Computed values

ZrO2 in P42/nmc, tetragonal structure, in tension along [110], other stresses relaxed
functional: r2SCAN meta-GGA
remark: past the first instability in r2SCAN
bond distance r_Zr–O (bond with the largest elongation, ε_tensile = 50%): 3.277 angstrom
bond distance r_Zr–O (bond with the largest elongation, ε_tensile = 52.5%): 3.302 angstrom
bond distance r_Zr–O (bond with the largest elongation, ε_tensile = 55%): 3.305 angstrom